First-principles data

Calculations on AlNi6W [P4/mmm] with DFT (r2SCAN) yield a calculated band gap of 0.00 eV.

Calculations on GeAsSe [Pnna] with hybrid DFT (HSE06) yield a calculated band gap of 2.26 eV.

Calculations on Bi12MoO28Ta3 [P1] with hybrid DFT (HSE06) yield a calculated band gap of 2.11 eV.

With r2SCANh, we obtain for Bi7LaO28Si8 [C2] a calculated band gap of 3.68 eV.